Computed values

| Compound | Space group | Case | Method | Remark | Spin polarization P close to the Fermi level [%] |
|---|---|---|---|---|---|
| CoCuAl2 | P4/mmm | (110) surface, 10.2 Å film | PBEsol | doubtful | -19.01 |